Task: estimate the r2SCAN result for tetragonal Au$_{2}$Cu$_{2}$SnSb (#107) (+2% equibiaxial strain in (001), other strain components zero).
Answer: mean distance to the nearest neighbour 2.712 Å, shortest distance from Sb to its first shell of neighbours 2.820 Å and longest distance from Sb to its first shell of neighbours 3.045 Å

Q: What does r2SCAN give for monoclinic SnHfSi$_{2}$O$_{8}$ (#10) (in the SnGeSi$_{2}$O$_{8}$ lattice)?
A: The mean distance to the nearest neighbour is 1.790 Å and the mean distance from the Hf site to its 6 nearest neighbours is 2.002 Å.

Task: estimate the PBEsol result for Cs2RbWO3F3 (R3).
Answer: mean distance to the nearest neighbour 2.229 Å, mean distance from Rb to its 6 nearest neighbours 2.721 Å and mean distance from Cs to its 6 nearest neighbours 3.171 Å

Task: estimate the r2SCAN result for NiP (Cmcm) (on the lattice of MoP).
Answer: mean distance to the nearest neighbour 2.268 Å and mean distance from the Ni site to its 7 nearest neighbours 2.483 Å

Task: estimate the r2SCAN result for ZnO (P42/mnm) (+2.4% uniaxial strain along [001], other dimensions held).
Answer: mean distance to the nearest neighbour 1.963 Å, shortest distance from Zn to its first shell of neighbours 1.963 Å and longest distance from Zn to its first shell of neighbours 2.029 Å

Q: What does r2SCAN give for KLaCs2I6 (R3) (on the lattice of KLaTl2I6)?
A: The mean distance to the nearest neighbour is 3.267 Å and the mean distance from the Cs site to its 6 nearest neighbours is 3.902 Å.

Q: What does r2SCAN give for ZrNbWPd (Immm) (+2% uniaxial strain along [010], other dimensions held)?
A: The mean distance to the nearest neighbour is 2.805 Å, the shortest distance from Pd to its first shell of neighbours is 2.790 Å and the longest distance from Pd to its first shell of neighbours is 3.411 Å.

Q: What does r2SCAN give for rhombohedral Cd$_{2}$BiSbO$_{6}$ (#148) (in the Zn$_{2}$BiSbO$_{6}$ lattice)?
A: The mean distance to the nearest neighbour is 2.025 Å and the mean distance from the Cd site to its 3 nearest neighbours is 2.127 Å.

Q: What does r2SCAN give for rhombohedral InGa$_{4}$P$_{3}$Sb$_{2}$ (#160) (+3% equibiaxial strain in (0001), other strain components zero)?
A: The mean distance to the nearest neighbour is 2.506 Å, the shortest distance from Sb to its first shell of neighbours is 2.626 Å and the longest distance from Sb to its first shell of neighbours is 2.683 Å.

Q: What does r2SCAN give for hexagonal Zr$_{4}$ZnInN$_{2}$ (#187) (in the Ti$_{4}$ZnInN$_{2}$ lattice)?
A: The mean distance to the nearest neighbour is 2.311 Å and the mean distance from the Zr site to its 3 nearest neighbours is 2.154 Å.

Q: What does r2SCAN give for cubic CsTaF$_{3}$ (#221) (in the CsVF$_{3}$ lattice)?
A: The mean distance to the nearest neighbour is 2.310 Å and the mean distance from the Ta site to its 6 nearest neighbours is 2.133 Å.

Q: What does r2SCAN give for orthorhombic tellurium dioxide (TeO$_{2}$) (#43) (+3% equibiaxial strain in (001), other strain components zero)?
A: The mean distance to the nearest neighbour is 1.881 Å, the shortest distance from Te to its first shell of neighbours is 1.881 Å and the longest distance from Te to its first shell of neighbours is 2.164 Å.